Compound & Space group & Theory & Result \\
\hline
Ba$_{2}$CaTe$_{4}$Y & P2/m & r2SCAN+rVV10 & average Bader charge of Ba 1.31 e; average Bader charge of Ca 1.46 e; average Bader charge of Y 1.79 e; average Bader charge of Te -1.47 e \\
FeMnNbTa & F$\bar{4}$3m & r²SCAN & average Bader charge of Ta 0.69 e; average Bader charge of Nb 0.82 e; average Bader charge of Mn -0.75 e; average Bader charge of Fe -0.76 e \\
As$_{4}$Cu$_{3}$Sr$_{2}$ & P$\bar{4}$m2 & r²SCAN & average Bader charge of Sr 1.42 e; average Bader charge of Cu 0.09 e; average Bader charge of As -0.78 e \\
Cl$_{6}$CsMo & R3m & r2SCAN+U+rVV10 & average Bader charge of Cs 0.89 e; average Bader charge of Mo 2.18 e; average Bader charge of Cl -0.51 e \\
TiPtAuZn & F-43m & r²SCAN & average Bader charge of Ti 1.61 e; average Bader charge of Pt -1.21 e; average Bader charge of Au -0.90 e; average Bader charge of Zn 0.51 e \\
ZnIn7 & Fm-3m & r²SCAN & average Bader charge of Zn -0.09 e; average Bader charge of In 0.01 e \\
NiPtV$_{6}$ & Pm$\bar{3}$ & r²SCAN & average Bader charge of V 0.63 e; average Bader charge of Ni -1.44 e; average Bader charge of Pt -2.35 e \\
Ca$_{4}$YZn$_{5}$ & P4/mmm & r²SCAN & average Bader charge of Ca 1.29 e; average Bader charge of Y 1.48 e; average Bader charge of Zn -1.33 e \\